r²SCAN run on nitinol [P31m, No. 157] finished: density of states at the Fermi energy = 0.72 per eV per atom
r²SCAN run on Ca2 Ga3 Pt4 Si1 [P-4m2, No. 115] finished: density of states at the Fermi energy = 0.44 per eV per atom
r²SCAN run on Ag1 Ga6 Sc1 [Cmmm, No. 65] finished: density of states at the Fermi energy = 0.38 per eV per atom
r²SCAN run on Hf6 Mo1 Zn5 [Cmmm, No. 65] finished: density of states at the Fermi energy = 0.63 per eV per atom
r²SCAN run on Cu2 Fe3 O8 Se2 Sr4 [I4/mmm, No. 139] finished: density of states at the Fermi energy = 0.13 per eV per atom
r²SCAN run on Al3 Au2 Ca2 [C2/m, No. 12] finished: density of states at the Fermi energy = 0.48 per eV per atom
r²SCAN run on Al1 Co2 Si1 [P4/mmm, No. 123] finished: density of states at the Fermi energy = 0.24 per eV per atom
r²SCAN run on Ga1 Pt1 [Pnma, No. 62] finished: density of states at the Fermi energy = 0.25 per eV per atom
r²SCAN run on P2 V1 W1 [Pmc2_1, No. 26] finished: density of states at the Fermi energy = 0.49 per eV per atom
r²SCAN run on As4 Cr1 Rh3 [Pm, No. 6] finished: density of states at the Fermi energy = 0.40 per eV per atom
r²SCAN run on L12 Ti3Al [Pm-3m] finished: density of states at the Fermi energy = 0.95 per eV per atom
r²SCAN run on Ge2 Ni3 Rh1 [Pmc2_1, No. 26] finished: density of states at the Fermi energy = 0.31 per eV per atom